First-principles data

According to r2SCAN, Cu2La3Ge4 (P-62m, #189) has an incompressibility of 84 GPa. At the r2SCAN level, ZnNiDy (P-62m, #189) shows an incompressibility of 97 GPa. At the r2SCAN level, Mn5Ga (Cmmm) shows an incompressibility of 83 GPa. At the r2SCAN level, Fe2V4Zr3 (P-1, #2) shows an incompressibility of 120 GPa. At the r2SCAN level, Hf2CoAl8 (P4/mmm) shows an incompressibility of 120 GPa. At the r2SCAN level, In2O(PO4) (P-1) shows an incompressibility of 98 GPa. According to r2SCAN, AuLaCaSi3 (Fmmm, #69) has an incompressibility of 87 GPa. At the r2SCAN+rVV10 level, Cd2HgSe3 (Cc, #9) shows an incompressibility of 54 GPa.